Calculated properties

* Ca3P4O13 (C2/c): r2SCAN elastic constant C46 -10.6 GPa
* Ba3GeTe4 (Pmn21): r2SCAN+rVV10 c-axis electron effective mass 0.32 mₑ, m_e* along b 0.32 mₑ
* YAgOS (R-3m): r2SCAN average Bader volume of Ag 18.1 Å^3, average Bader volume of Y 13.3 Å^3, average Bader volume of O 15.0 Å^3, average Bader volume of S 23.1 Å^3
* Eu(H2PO4)2·H2O (P-1): r2SCAN+rVV10 magnetic moment per atom 0.4 Bohr magnetons per atom